Calculated properties

When monoclinic CaZn(SO₄)₂ (C2/m) is calculated with r²SCAN (remark: has imaginary modes), the largest imaginary phonon frequency is -66 cm⁻¹, the maximum phonon frequency is 1268 cm⁻¹ and the frequency of the highest longitudinal optical (LO) mode at the Γ point is 1268 cm⁻¹.

We ran r2SCAN+U on monoclinic neodymium nickel manganese oxide (Nd₂NiMnO₆) (P2₁/c) (300 K) and found that its force from third-order IFCs as % of that from second-order IFCs at classical thermal displacements is 14, its percentage share of four-phonon interactions in the scattering of heat-conducting phonons is 4 and its percentage contribution of tunneling to thermal conductivity is 7.

When MnGeF6 (Fm-3m) is calculated with HSE06, the high-frequency dielectric constant is 1.97, the refractive index is 1.40, the birefringence δ is 0.000, the R (below E_g) is 0.028 and the electronic polarizability is 6.95 Å³ per formula unit.

We ran HSE06 + SOC on rhombohedral calcium lanthanum bismuth telluride (CaLaBiTe) (R3m) and found that its Seebeck coefficient S of the undoped material at 300 K is -120 μV K⁻¹, its Seebeck coefficient S of the undoped material at 600 K is -103 μV K⁻¹ and its Seebeck coefficient S of the undoped material at 900 K is -94 μV K⁻¹.

We ran r2SCAN + SOC on tetragonal Ga₂GeSe (I4̄2d) (remark: The undoped crystal's own electrons and holes change the coefficient by 10 μV/K or more up to 10¹⁸ per cm³ at 900 K, and the second set's often at heavier doping and lower temperature too. Those values hang on the gap, and on giving electrons and holes the same relaxation time. r2SCAN usually makes a gap too narrow. HSE06 gives these bands a gap of 1.14 eV) and found that its Seebeck coefficient S of the undoped material at 600 K is -479 μV K⁻¹ and its Seebeck coefficient S of the undoped material at 900 K is -316 μV K⁻¹.

When hexagonal dipotassium diselenide (P6̄2m) is calculated with r2SCAN+rVV10 (remark: without LO-TO splitting), the maximum zone-center phonon frequency (no LO-TO splitting) is 268 cm⁻¹.

When p-type transport in triclinic bismuth copper molybdenum oxide (BiCuMo₂O₈) (P1) is calculated with HSE06 + SOC, the Seebeck coefficient α for a doping density of 1e+18/cm³ at 900 K is 773 μV K⁻¹, the Seebeck coefficient α for a doping density of 1e+19/cm³ at 900 K is 582 μV K⁻¹, the Seebeck coefficient α for a doping density of 1e+20/cm³ at 900 K is 384 μV K⁻¹ and the Seebeck coefficient α for a doping density of 1e+21/cm³ at 900 K is 182 μV K⁻¹.

We ran r²SCAN on Ca2ZnO3 (Cmc21) and found that its wavenumber of the most intense Raman band is 375 cm⁻¹, its percentage of the total Raman spectral area in the strongest line is 37, its Raman scattering efficiency of the most intense mode is 44 ×10⁻⁹ per cm per sr, its total Raman scattering efficiency is 120 ×10⁻⁹ per cm per sr and its average electronic dielectric constant is 3.41.

We ran HSE06 + SOC on CB electrons in rhombohedral uranium difluoride dioxide (R3̄m) (remark: The electrons are so heavy that they may hop rather than move in bands, which the calculation assumes) and found that its maximum PF/τ at 300 K is 8.4 ×10¹⁰ W/(m K² s), its maximum PF/τ at 600 K is 8.2 ×10¹⁰ W/(m K² s) and its maximum PF/τ at 900 K is 6.9 ×10¹⁰ W/(m K² s).

We ran r2SCAN+rVV10 on monoclinic C₆H₃Li₂N₃O₇ (P2₁) and found that its mean on-site interatomic force constant (IFC) for Li is 65 N/m, its mean on-site interatomic force constant (IFC) for C is 815 N/m, its mean on-site interatomic force constant (IFC) for O is 434 N/m, its mean on-site interatomic force constant (IFC) for N is 744 N/m and its mean on-site interatomic force constant (IFC) for H is 191 N/m.

When CB electrons in monoclinic Cu₂ZrTe₂Se (C2/m) is calculated with r2SCAN + SOC (remark: The undoped crystal's own electrons and holes change the coefficient by 10 μV/K or more up to 10¹⁸ per cm³ at 300 K, up to 10¹⁹ at 600 K and up to 10²⁰ at 900 K, and the second set's often at heavier doping and lower temperature too. Those values, of which some even have their sign reversed, hang on the gap, and on giving electrons and holes the same relaxation time. r2SCAN usually makes a gap too narrow. HSE06 gives these bands a gap of 0.60 eV), the Seebeck coefficient α for a doping density of 1e+18/cm³ at 600 K is 58 μV K⁻¹, the Seebeck coefficient α for a doping density of 1e+19/cm³ at 600 K is -170 μV K⁻¹, the Seebeck coefficient α for a doping density of 1e+20/cm³ at 600 K is -208 μV K⁻¹ and the Seebeck coefficient α for a doping density of 1e+21/cm³ at 600 K is -46 μV K⁻¹.

We ran r2SCAN+U on CeAsO4 (P21/c) and found that its 1D u_rms(Ce) at 0 K is 0.034 Å, its 1D u_rms(As) at 0 K is 0.035 Å and its 1D u_rms(O) at 0 K is 0.061 Å.

We ran r2SCAN and HSE06 on hexagonal yttrium beryllium chromium sulfide (Y₃BeCrS₇) (P6₃) and found that its high-frequency dielectric constant is 6.57, its lattice contribution to the static dielectric constant is 8.35, its refractive index is 2.56, its birefringence δ is 0.094, its R (below E_g) is 0.193 and its electronic polarizability is 37.2 Å³ per formula unit.

We ran r2SCAN+rVV10 on AgBS2 (C2/c) (remark: has imaginary modes) and found that its largest imaginary phonon frequency is -13 cm⁻¹ and its maximum phonon frequency is 797 cm⁻¹.

We ran r2SCAN + SOC on p-type transport in orthorhombic strontium zinc sulfide (Sr₂ZnS₃) (Pnma) and found that its Seebeck coefficient α for a doping density of 1e+18/cm³ at 900 K is 729 μV K⁻¹, its Seebeck coefficient α for a doping density of 1e+19/cm³ at 900 K is 531 μV K⁻¹, its Seebeck coefficient α for a doping density of 1e+20/cm³ at 900 K is 334 μV K⁻¹ and its Seebeck coefficient α for a doping density of 1e+21/cm³ at 900 K is 153 μV K⁻¹.

We ran HSE06 + SOC on p-type transport in monoclinic Ag₂SiS₃ (P2₁/c) and found that its Seebeck coefficient α for a doping density of 1e+18/cm³ at 600 K is 712 μV K⁻¹, its Seebeck coefficient α for a doping density of 1e+19/cm³ at 600 K is 514 μV K⁻¹, its Seebeck coefficient α for a doping density of 1e+20/cm³ at 600 K is 317 μV K⁻¹ and its Seebeck coefficient α for a doping density of 1e+21/cm³ at 600 K is 136 μV K⁻¹.